First-principles data

Task: estimate the r2SCAN on HSE06 geometries result for an O–C defect pair (Oᵢ–Cᵢ) in diamond cubic Si (charge +1, spin 1/2, about Cs symmetry, nucleus: Si with 4 Si at 2.33 to 2.36 Å, 3.16 Å from the atom with the most spin, mean of 2 alike) (remark: sensitive to the k-mesh).
Answer: local spin population from Voronoi analysis 0.038 electrons